First-principles data

the gas-phase EI fragmentation C₂F₅I + e⁻ → [CF₂ICF₂]⁺ + F + 2e⁻ (parent molecule: pentafluoroiodoethane) was studied in B2GP-PLYP-D3(BJ)//ωB97X-D3(BJ) (remark: this method's mean absolute error is over its lab check's limit), where its E_th (thermochemical, 0 K) equals 13.64 eV.
Within DD-r2SCAN, a vacancy of O next to a vacancy of O in InGaZnO4 (space group P2/m) (with its cations ordered, on the O site with 3 In + 1 Zn neighbours at a mean 2.12 Å and the O site with 3 In + 1 Zn neighbours at a mean 2.12 Å, net spin 1 μB at charge +1 and 0 μB at charge 0, in a metastable form at charge 0) (remark: one charge is never the lowest (negative U); such values missed their lab check) is found to have a photoluminescence linewidth at 0 K for recombination of a valence-band hole with the defect in charge state 0 of 0.41 eV.
the fcc Cu(111) / 12 Cl atoms per nm² / fcc Cu(111) junction (listed from the bottom up, close-packed rows parallel, the two leads aligned) was studied in PBEsol + Landauer transport (remark: the same calculation in r2SCAN missed its lab check on sharp joins of pure metals; an idealized interface; tunneling, so only an order of magnitude), where its RA product equals 129 fΩ m², its average probability of electron reflection equals 99.3 % and its specific Landauer conductance (per unit area) equals 0.007696 ×10¹⁵ S/m².
An O atom (bonded to 3 In; 2.71 Å from the defect) at an O vacancy (charge 0; the missing O was bonded to 4 In; nearest metals In at 1.9 Å, In at 2.1 Å, In at 2.3 Å, In at 3.0 Å and Ga at 3.2 Å) in a-In-Ga-O (cation ratio In:Ga = 3:1) was studied in LAK on r2SCAN geometries (remark: such values missed their lab check; a learned potential made the glass; it may ionize in a larger cell), where its oxygen-17 quadrupolar coupling C_Q equals 4.36 MHz.